formula & symmetry & system & theory & remark & result \\
\hline
RbGaO2 & Fd-3m & +2% isotropic strain within the (001) plane & PBEsol & - & calculated band gap 2.5 eV \\
Hf2VTiN4 & Cmmm & - & LDA & doubtful: it includes the strain energy of another functional's geometry & formation energy -2.2 eV per atom \\